Simulation summary

Compound  System  Functional  net IAO charge on the outer-sphere waters [e]
aqueous-phase [Zr(C₅H₇O₂)(OH)(H₂O)₄]2+  pentagonal bipyramidal, singlet, ligand bound by 2 carbonyl O; ligand, in any protonation state: acetylacetonate  ωB97M-V/SMD//B3LYP-D4 with 12 explicit outer waters  0.60
aqueous species In(C₇H₅O₃)(OH)(H₂O)₄⁺  octahedral, singlet, ligand bound by 1 carboxyl O, protonated at phenolic O; ligand, in any protonation state: salicylate  ωB97M-V/SMD//B3LYP-D4 with 12 explicit outer waters  0.33